Calculated properties

Compound; Symmetry; Case; Method; Remark; Result
Pd9Al2Bi; P4/mmm; Sn substituting for Bi, 1 in 4; HSEsol; -; average DOS within approximately ±0.4 eV of the Fermi level 0.313 states/eV per atom
(001) Mg5ZnGa6 surface; #71; 12.7 Å thick film; HSE06; doubtful; work function 3.86 eV
lanthanum indium oxide (LaInO3); #194; -; DD-r2SCANH; -; "calculated widest DOS gap near the Fermi level EF 4.566 eV; calculated E_gap (HOMO-LUMO) 4.566 eV"
HfZr2S3Se3; -; V_Zr^{0} defect (site 2 of 2) in a sheet, 27-atom simulation cell; r²SCAN; -; "thickness between the outermost atoms 3.525 Å; mean outward displacement of first-shell atoms from the defect site 0.314 Å; largest displacement of a host atom 1.559 Å"